* baddeleyite (zirconia), N_O-N_O pair, charge -1, spin 1/2, on the O site with 4 Zr at a mean 2.21 Å and the O site with 4 Zr at a mean 2.21 Å, about Ci symmetry, nucleus: Zr with 6 O at 2.05 to 2.30 Å and 1 N at 2.18 Å, 2.18 Å from the atom with the most spin, mean of 2 alike: DFT-HSE06 (remark: this charge is never the stable one; the isotropic part is numerically unsure by about 3 MHz; the isotropic part lacks core polarization) isotropic component of the ⁹¹Zr hyperfine tensor -10.9 MHz